Compound & Symmetry & Method & Remark & Net magnetic moment [μB per atom] \\
\hline
rhombohedral Ba₂Fe₃O₇ & R3m & r²SCAN & - & 0.00 \\
monoclinic Pd₂HfO₅ & Pm & r²SCAN & - & 0.00 \\
BaCu2S2 & P-3m1 & r2SCAN+rVV10 & - & 0.00 \\
MgBeS2 & Pnma & r2SCAN+rVV10 & - & 0.00 \\
monoclinic BaHgGe₂O₆ & P2₁ & r²SCAN & - & 0.00 \\
BaRu2O5 & R3m & r²SCAN & the magnetic order is undecided & 0.00 \\
rhombohedral BeAl₃B₆O₁₃(OH)₃ & R3m & r²SCAN & - & 0.00 \\
tetragonal Co₃Pd₅ & P4/mmm & r²SCAN & - & 0.98 \\
orthorhombic Ca₃IrO₅ & Pnma & r²SCAN & the magnetic order is undecided & 0.11 \\
orthorhombic NaMnFeO₅ & Cmc2₁ & r²SCAN & - & 0.00 \\
triclinic Ni₂AlZr₂N₅ & P1 & r²SCAN & - & 0.10 \\
triclinic CaCoCrWSe₆ & P-1 & r²SCAN & the magnetic order is undecided & 0.09 \\
AgSnF6 & P-1 & r²SCAN & - & 0.00 \\
monoclinic TiOF₂ & P2₁/c & r2SCAN+rVV10 & - & 0.00 \\
orthorhombic LaFeSnO₅ & Pna2₁ & r2SCAN+U+rVV10 & - & 0.00 \\
triclinic MnCu₄C₂S₂ & P1 & r2SCAN+rVV10 & - & 0.01 \\
orthorhombic LaScC₂ & Pbam & r2SCAN+rVV10 & - & 0.00 \\
rhombohedral In₇P₅S₃ & R3m & r2SCAN+rVV10 & - & 0.00 \\
BiCuVO4(O2) & P21/c & r2SCAN+rVV10 & the magnetic order is undecided & 0.11 \\
Hf3SbAs2 & P63/mmc & r²SCAN & - & 0.00 \\
hexagonal Mo₃TcN₄ & P6₃mc & r²SCAN & - & 0.00 \\
orthorhombic Y₂CoNi₉ & Imm2 & r²SCAN & - & 0.42 \\
K3RhO2 & Pnma & r²SCAN & - & 0.00 \\
rhombohedral CoRuO₃ & R3c & r2SCAN+U & - & 0.20 \\